Simulation summary

At the DFT-LDA level, the (101) facet of δ′-dititanium nitride (I4₁/amd) (thickness t = 11.2 Å) (remark: doubtful: it includes the strain energy of another functional's geometry) shows a surface energy σ of 2.82 J/m2.

According to SevenNet-l3i5 (machine-learned potential), CN₂Nd₂O₂ (P3̄m1) has a heat of formation of -2.12 eV per atom.

At the SCAN level, MnAl2O4 spinel (Fd-3m) (remark: not the ground state) shows a net magnetic moment μ of 0.71 μB/atom.

At the r²SCAN level, a Ga-for-Mn substitution in L21 AlCo₂Mn (substituted fraction x = 1/8) shows a mean density of states in a window of roughly ±0.4 eV centred on EF of 0.681 states/eV per atom, a spin polarization around the Fermi energy of 8.69 %, a total spin magnetic moment of the cell of 32.76 μB and a largest on-site spin moment of 3.115 μB.

At the LC-ωPBE level, a W-for-Re substitution (7-fold site) in rhenium triiodide (P2₁/m) (substituted fraction x = 1/6) shows a total spin magnetic moment of the cell of 1 μB.

At the r²SCAN level, CuGa₂Sc (P4/mmm) shows a cell length a of 3.994 Å and a cell parameter along the c axis of 3.981 Å.

According to r²SCAN, an isolated sheet of Se₁₀SnZr₄ has a cell length a of 3.812 Å, a b-axis lattice constant of 33.19 Å and a vertical distance between the top and bottom atoms of 3.476 Å.

According to optPBE-vdW, a neutral N vacancy defect in CMoNTi (P3) (36-atom supercell) has a mean density of states in a window of roughly ±0.4 eV centred on EF of 0.428 states/eV per atom.